DFT results

According to PBEsol, a hafnium substitutional on lanthanum (Hf_La) in CaLa₂Cu₃ (P4/mmm, #123) (1-in-8 replacement) has an energy of substitution of 0.00 eV. At the r2SCAN+rVV10 level, an arsenic substitutional on selenium (As_Se) (site 3 of 3) in ordered GaSe₀.₇₅S₀.₂₅ (Pmc2₁, #26) (1-in-12 replacement) shows an energy of substitution of 1.75 eV. At the PBEsol level, a zinc substitutional on aluminum (Zn_Al) (site 2 of 2) in In₂AlP₃ (Pm, #6) (1-in-4 replacement) shows an energy of substitution of 1.33 eV. At the r2SCAN+rVV10 level, Bi substituting for Sb in La3Co3Sb (P63/m) (1 in 4) (remark: doubtful: the cells may differ in a second way, such as a distortion that only some of them made, so their differences needn't come from the stated change) shows an energy of substitution of 0.17 eV. At the r2SCAN level, a phosphorus substitutional on germanium (P_Ge) in Si₇C₅Ge₂ (Imm2, #44) (1-in-4 replacement) shows an energy of substitution of -0.97 eV. According to r2SCAN, a calcium substitutional on samarium (Ca_Sm) in SmAu₂Si₂ (I4/mmm, #139) (1-in-5 replacement) has an energy of substitution of 0.49 eV. According to r2SCAN, Rb substituting for Ba in BaSrGe2 (Pmc21) (1 in 8) has an energy of substitution of 1.25 eV. According to r2SCAN, a copper substitutional on silver (Cu_Ag) in Sr₂Ir₃AgSn₄ (P4̄m2, #115) (1-in-4 replacement) has an energy of substitution of -0.07 eV. According to PET-OMat-S (machine-learned potential), Na substituting for Ge in GeS2 (I-42d) (1 in 10) has an energy of substitution of 1.48 eV. According to SevenNet-0 (machine-learned potential), a silver substitutional on indium (Ag_In) (5-fold site) in Ba₂Mg₄In₃Ga (C222, #21) (1-in-9 replacement) has an energy of substitution of 0.18 eV. According to r2SCAN, a zirconium substitutional on yttrium (Zr_Y) in YCo₂Ga₂ (Cmme, #67) (1-in-6 replacement) has an energy of substitution of 0.62 eV. At the SCAN+rVV10 level, a palladium substitutional on platinum (Pd_Pt) in V₆PtIn (Pm3̄, #200) (1-in-4 replacement) (remark: doubtful: it includes the strain energy of another functional's geometry) shows an energy of substitution of 1.86 eV. At the PBEsol level, a cadmium substitutional on silver (Cd_Ag) in Ba₂AgZn₄Al₃ (P4̄m2, #115) (1-in-4 replacement) shows an energy of substitution of -0.04 eV. According to WC, a palladium substitutional on tin (Pd_Sn) in stannite copper zinc tin sulphide (1-in-4 replacement) (remark: doubtful: it includes the strain energy of another functional's geometry) has an energy of substitution of 1.48 eV. According to PET-OMat-S (machine-learned potential), a phosphorus substitutional on arsenic (P_As) in SrFe₂NAs (Cmcm, #63) (1-in-6 replacement) has an energy of substitution of -0.51 eV. According to HSE06, an iodine substitutional on tellurium (I_Te) (site 1 of 3) in Ba₂AlTe₄ (P2₁/m, #11) (1-in-16 replacement) (remark: doubtful: this method may have relaxed the cell to another structure than the given one) has an energy of substitution of -0.29 eV. According to PET-OMAD-S (machine-learned potential), a calcium substitutional on rubidium (Ca_Rb) in Rb₂KCoH₆ (Fm3̄m, #225) (1-in-8 replacement) has an energy of substitution of -0.59 eV. According to LAK, a cesium substitutional on barium (Cs_Ba) in BaMgSiS₄ (P2₁/m, #11) (1-in-4 replacement) (remark: doubtful: it includes the strain energy of another functional's geometry) has an energy of substitution of 2.87 eV. According to PET-OMat-S (machine-learned potential), an antimony substitutional on tin (Sb_Sn) in Ba₅In₂Sn (Fmmm, #69) (1-in-4 replacement) has an energy of substitution of -0.85 eV. According to HSE06, a cadmium substitutional on lithium (Cd_Li) in LiLaC₂N₄ (P2₁/m, #11) (1-in-4 replacement) (remark: doubtful: it includes the strain energy of another functional's geometry) has an energy of substitution of 4.58 eV. According to r2SCAN, Lu substituting for In in PdIn (Pm-3m) (1 in 16) has an energy of substitution of -1.26 eV. According to r2SCAN, an iridium substitutional on silicon (Ir_Si) (10-fold site) in Nb₅Si₃ (pentaniobium trisilicide) (Fmmm, #69) (1-in-12 replacement) (remark: doubtful) has an energy of substitution of 1.19 eV. At the r2SCAN level, a silver substitutional on cadmium (Ag_Cd) in BaCaCdSb₂ (Cmc2₁, #36) (1-in-6 replacement) shows an energy of substitution of 0.73 eV. According to r2SCAN+D4, a zinc substitutional on indium (Zn_In) (next to 1 As and 3 Sb) in InAl₂As₂Sb (P3m1, #156) (1-in-8 replacement) has an energy of substitution of -0.52 eV. According to PBEsol, a magnesium substitutional on aluminum (Mg_Al) in Ga₂AlN₂As (Imm2, #44) (1-in-5 replacement) (remark: doubtful: this method may have relaxed the cell to another structure than the given one) has an energy of substitution of -0.39 eV. According to PBEsol, a cerium substitutional on titanium (Ce_Ti) (12-fold site) in Ti₅Se₄ (I4/m, #87) (1-in-15 replacement) has an energy of substitution of 1.46 eV. At the LDA level, an indium substitutional on germanium (In_Ge) (site 2 of 3) in Ge₅Te₆ (C2/m, #12) (1-in-15 replacement) (remark: doubtful: it includes the strain energy of another functional's geometry) shows an energy of substitution of -0.55 eV. According to SevenNet-l3i5 (machine-learned potential), an yttrium substitutional on strontium (Y_Sr) in tetragonal SrCuO₂ (1-in-8 replacement) has an energy of substitution of -2.52 eV. According to optB86b-vdW, a silver substitutional on nickel (Ag_Ni) in CuAl2-type Ta₂Ni (I4/mcm, #140) (1-in-8 replacement) (remark: doubtful: it includes the strain energy of another functional's geometry) has an energy of substitution of 2.32 eV. At the PET-OMat-S (machine-learned potential) level, Ni substituting for Rh in RhCo4Al5 (P4/mmm) (1 in 4) shows an energy of substitution of 0.90 eV. At the HSE06 level, a titanium substitutional on scandium (Ti_Sc) in MgLaSc₂Pd₄ (R3̄m, #166) (1-in-8 replacement) shows an energy of substitution of 1.04 eV. According to rev-vdW-DF2, a cadmium substitutional on aluminum (Cd_Al) (10-fold site) in LaAl (Cmcm, #63) (1-in-16 replacement) (remark: doubtful: it includes the strain energy of another functional's geometry) has an energy of substitution of 0.36 eV.